compound	symmetry	system	functional	result	experiment
Cr3Nb5Se20	Pm	(10-1) surface	r2SCAN+rVV10	surface formation energy 0.21 J/m^2	-
rhombohedral Y2Co17	-	elements: metals	r²SCAN	lowest formation energy of an AB + BA antisite defect pair 2.05 eV	-
tetragonal Pd8AuAl	P4/m, No. 83	-	r²SCAN	ΔEf -0.30 eV atom⁻¹	-
marcasite-type RuSb2	Pnnm	-	r²SCAN	density ρ 8.87 g/cm3; energy relative to competing phases -139 meV/atom; energy of cohesion 4.08 eV atom⁻¹	density 9.063 g/cm³ (loellingite, 298 K)
monoclinic Zn12As7Te2	C2/m, No. 12	-	GGA-PBEsol	bulk elastic modulus 62 GPa	-
tetragonal Pd2AuAl	P4/mmm, No. 123	(103) slab	r²SCAN	workfunction 4.83 eV	-
monoclinic TiSi2O6	C2, No. 5	-	HSE	mean atomic volume 14.9 A^3/atom	-
tetragonal K9Hg5TlTe5	P4_2/m, No. 84	-	HSE	computed band gap 1.71 eV	-